When neutral antisite aluminum on the germanium sublattice ($\mathrm{Al_{Ge}}$) (site 1 of 2) in monoclinic Al$_{2}$Ge$_{2}$O$_{7}$ [P2$_{1}$/m, #11] (44-atom supercell, referenced to the pure elements) is calculated with HSE, the formation enthalpy is -1.6 eV.
We ran rVV10 on a neutral Se interstitial in Ta2W2S3Se5 [Pm] (24-atom cell, from the pure elements) (remark: doubtful: the cells may differ in a second way, such as a distortion that only some of them made, so their differences needn't come from the stated change) and found that its formation enthalpy is 2.1 eV.
We ran r²SCAN on a (001) slab of tetragonal TaPd$_{2}$ [I4/mmm, #139] (12.5 Å thin film) and found that its average nearest-neighbor distance is 2.732 angstrom, its extent of the slab's atomic coordinates along the surface normal is 11.08 angstrom and its minimum interatomic distance is 2.724 angstrom.
We ran r²SCAN on neutral antisite platinum on the gallium sublattice ($\mathrm{Pt_{Ga}}$) (site 2 of 3) in tetragonal Ca$_{2}$PtZn$_{3}$Ga$_{4}$ [P$\bar{4}$m2, #115] (30-atom host supercell) and found that its average DOS within approximately ±0.4 eV of the Fermi level is 0.402 states/eV per atom.
When tetragonal ScNbPd$_{6}$ [P4/mmm, #123] is calculated with rMS-RPBEl, the average DOS within approximately ±0.4 eV of the Fermi level is 0.419 states/eV per atom.
When orthorhombic Mg$_{4}$Sc$_{4}$CoNi [Cmmm, #65] is calculated with GGA-PBEsol, the average DOS within approximately ±0.4 eV of the Fermi level is 0.680 states/eV per atom, the spin polarization near the Fermi level is -1.52 % and the energy relative to the composition-weighted average of Mg$_{2}$Sc$_{2}$Co and Mg$_{2}$Sc$_{2}$Ni in their I4/mmm forms is 2.519 meV per atom.
When a neutral Al-on-Ga antisite (site 5 of 6) in Ga6AlBAs8 [Pm] (64-atom cell, from the pure elements) is calculated with PET-OMat-S (machine-learned potential), the formation enthalpy is -0.3 eV.
When Ti substituting for Sc in ScTaCr4 [F-43m] (1 in 4) is calculated with r²SCAN+SOC, the substitution energy E$_{sub}$ is -0.8 eV.
We ran r²SCAN on a (100) slab of tetragonal LaRhPtAl$_{2}$ [P4/nmm, #129] (4.3 Å thin film) and found that its surface formation energy is 1.3 J/m².
We ran GGA-PBEsol on lithium incorporated on the copper sublattice ($\mathrm{Li_{Cu}}$) in delafossite YCuO$_{2}$ [R$\bar{3}$m, #166] (sublattice concentration 1/13) and found that its substitution energy E$_{sub}$ is -2.0 eV.
When rhombohedral BaSrMn$_{2}$F$_{12}$ [R$\bar{3}$m, #166] is calculated with SOGGA11 (remark: doubtful: it includes the strain energy of another functional's geometry), the energy relative to the composition-weighted average of SrMnF$_{6}$ and BaMnF$_{6}$ in their R$\bar{3}$m forms is -2.112 meV per atom.
When NiTe5 [P2/m] is calculated with GGA-PBEsol, the volume per atom is 27 Å³ per atom.
We ran rev-vdW-DF2 on a (100) slab of tetragonal LuCu$_{2}$Si$_{2}$ [I4/mmm, #139] (5.8 Å thin film) (remark: doubtful: it includes the strain energy of another functional's geometry) and found that its surface formation energy is 1.8 J/m².
When tetragonal Ca$_{4}$InSnGe$_{4}$ [P4/m, #83] is calculated with WC, the calculated band-gap energy is 0.0 eV.
We ran r²SCAN+SOC on tetragonal V$_{2}$MoSi [P4$_{2}$/mmc, #131] and found that its volume per atom is 13 Å³ per atom.
We ran GGA-PBEsol on a (0001) slab of trigonal Mg$_{2}$In$_{7}$ [P$\bar{3}$1m, #162] (14.6 Å thin film) (remark: doubtful: the k-mesh, or the interpolation on it, may be too coarse) and found that its electron work function is 4.1 eV.